Q: What does the RPA on formation and cohesion (on r²SCAN's orbitals) give for Cu8Ge3 (C2/m)?
A: The RPA formation energy is 0.03 eV atom⁻¹ and the E_coh (RPA) is 3.39 eV atom⁻¹.

Q: What does r²SCAN+U+rVV10 give for the (001) surface of tetragonal perovskite TiSnO3 (remark: may be polar)?
A: The surface formation energy is 0.74 J/m2.

Q: What does r2SCAN give for Y4C5 (Pbam)?
A: The ρ_calc is 4.77 g/cm3, the E_compound − E_competing phases is 0 meV atom⁻¹, the cohesive energy per atom is 6.53 eV atom⁻¹ and the D(EF) is 0.35 per eV per atom.

Q: What does r²SCAN+rVV10 give for the (111) surface of monoclinic NaSr2IO6 (P2_1/c, No. 14) (remark: a learned potential puts a cut that couldn't be used 0.13 J/m² lower)?
A: The semilocal electron affinity χ = E_vac − EC is 3.00 eV and the ionization potential (semilocal DFT) is 6.71 eV.

Task: estimate the r2SCAN result for Ti63Bi (Fmm2).
Answer: bulk modulus K 117 GPa

Task: estimate the the study of a defect (r²SCAN+rVV10, against HSE06's band edges) result for an interstitial Ni atom (Ni_i) in wurtzite InAs (P6_3mc, No. 186).
Answer: ΔEf of the defect at midgap under optimal growth conditions for its formation 1.52 eV and interstitial formation energy at mid-gap (elemental reference) 1.30 eV

Task: estimate the r2SCAN result for orthorhombic BaCu2In5 (Immm, No. 71).
Answer: ρ_calc 7.34 g/cm3, E_compound − E_competing phases 38 meV atom⁻¹, cohesive energy per atom 3.03 eV atom⁻¹ and D(EF) 0.32 per eV per atom

Task: estimate the r2SCAN result for the (310) surface of tetragonal NdMg12 (I4/mmm, No. 139).
Answer: surface formation energy 0.87 J/m2

Task: estimate the r2SCAN result for tetragonal Ag3SnTe4 (I-42m, No. 121).
Answer: mean atomic volume 32.7 Å3/atom

Task: estimate the r²SCAN+rVV10 result for the (001) surface of monoclinic C6Te2F12 (P2_1/c, No. 14).
Answer: surface formation energy 0.11 J/m2

Task: estimate the LDA result for a dilute Co solute in Ti2InN (P63/mmc).
Answer: solution energy of Co 0.27 eV, enthalpy of solution of Co at saturation 0.78 eV and change in supercell volume due to one Co atom -6.6 Å³

Task: estimate the r²SCAN+U result for triclinic CaLaFeSbO6 (P1, No. 1).
Answer: elastic shear modulus 58 GPa and modulus of elasticity 154 GPa

Q: What does the study of a defect in HSE06 (with r²SCAN's lattice and size correction) give for La on Ba's site in BaTa2O6 (P-31m)?
A: The EC − ED (HSE06) is 1.09 eV, the EA − E_VBM of the defect (HSE06) is 4.88 eV and the deepest defect energy level above the VBM or below the CBM, whichever is closer (DFT-HSE06) is 1.09 eV.

Experiment gives SiO2 (amorphous) a mean surface energy of 0.26 J/m² (siloxane (Si-O-Si) surface).
Task: estimate the r2SCAN result for the (010) surface of coesite (SiO2) (C2/c).
Answer: surface formation energy 1.52 J/m2

Task: estimate the r2SCAN result for the (21-30) surface of Hf3Ta2Ge3 (P63/mcm).
Answer: surface formation energy 2.30 J/m2

Task: estimate the r²SCAN+rVV10 result for orthorhombic C5H3NI2 (Fmm2, No. 42).
Answer: ρ_calc 3.16 g/cm3, E_compound − E_competing phases 356 meV atom⁻¹ and cohesive energy per atom 4.70 eV atom⁻¹